monocation [Ga(CH$_3$N$_5$)(OH)$_2$(H$_2$O)$_3$]⁺ in water solution, octahedral, singlet, ligand bound by 1 ring N, protonated at ring N; ligand, in any protonation state: 5-aminotetrazolate; B3LYP-D4/C-PCM with 12 explicit outer waters; average Ga–N bond distance to the ligand ring: 2.077 Å; mean Ga–OH bond distance: 1.919 Å; mean Ga–O(H2O) bond length: 2.093 Å; hydrogen-bond number N$_{HB}$ (donor: solute, acceptor: outer waters): 7; number of hydrogen bonds accepted from outer-sphere water molecules: 4